Computed values

Al(CH3O)I2 on Al-terminated Al3Ta(110) by detailed balance with unit sticking on RPBE//rev-vdW-DF2 (remark: the same calculation in rev-vdW-DF2 missed its lab check on binding energies) → log10 of the desorption rate constant in s⁻¹ (200 °C) -1.4, log10 of the desorption rate constant in s⁻¹ (300 °C) 2.0, log10 of the desorption rate constant in s⁻¹ (400 °C) 4.4
ionization of aqueous NH2OH to NH2O⁻ and H⁺, ligand, in any protonation state: hydroxylamine by DLPNO-CCSD(T)/CBS//B3LYP-D4 plus ωB97M-V/SMD solvation with no outer waters and a literature proton hydration energy (remark: the same calculation in ωB97M-V/SMD missed its lab check; the method's mean absolute error on like measurements is 3.2 log units) → pKa at 25 °C 26.5
the reaction H2O* + O* → 2 OH* on Ru(0001) by r2SCAN+rVV10//rev-vdW-DF2 (remark: the same calculation in rev-vdW-DF2 missed its lab check) → activation barrier from the separately adsorbed reactants 0.61 eV
electron-induced cleavage of a free B(NH2)3 molecule into neutral B(NH2)2, the NH2⁺ fragment ion and 2 outgoing electrons by ωB97M-V//ωB97X-D3(BJ) (remark: not checked against measurements) → thermochemical threshold energy at 0 K 16.53 eV